First-principles data

Li2ThWN4 (Pc)
functional: DFT (r2SCAN)
remark: without LO-TO splitting
maximum zone-center phonon frequency (no LO-TO splitting): 888 cm⁻¹

LuB3O6 (Cc)
functional: DFT (r2SCAN)
remark: without LO-TO splitting
maximum zone-center phonon frequency (no LO-TO splitting): 1495 cm⁻¹